Simulation summary

NbFe4Au [F-43m] was studied in r²SCAN, where its energy of formation equals -0.03 eV per atom.

Within r2SCAN+rVV10, C12H17NO3 [P-1] is found to have a mean electron mass of 2.70 electron masses.